Crystal; Symmetry; System; Functional; Barrier for electrons from silicon by HSE06 [eV]; Barrier for holes from silicon by HSE06 [eV]; Limiting barrier from silicon by HSE06 [eV]
Cu₂CdSnTe₄; #121; (1 0 2) face, against: Si; band alignment (HSE06, as a correction to r2SCAN+rVV10); -0.15; -0.30; -0.30
Si₂BP; #122; (1 0 0) face, against: Si; band alignment (HSE06, as a correction to r2SCAN+rVV10); 0.24; -0.43; -0.43
Rb₂SnO₂S; #63; (0 1 0) face, against: Si; band alignment (HSE06, as a correction to r2SCAN+rVV10); 1.90; 0.44; 0.44